Within r²SCAN+SOC, a neutral S_Au center in AuCu2AlS4 [I-42m] (32-site supercell, all Δμ = 0 relative to the elemental phases) is found to have an energy of formation of 1.38 eV.
Within r²SCAN, the CrIr2Rh (100) surface [I4/mmm] (3.8 Å thin film) (remark: doubtful) is found to have a net magnetic moment μ of 0.06 μB/atom.
the In3AlO6 (11-20) surface [P-6m2] (6.8 Å thin film) was studied in LDA (remark: doubtful: it includes the strain energy of another functional's geometry), where its surface formation energy equals 1.35 J/m^2.
SrPbCa2Zn2S6 [Amm2] was studied in r²SCAN, where its median photon energy of the optical transitions equals 5.797 eV.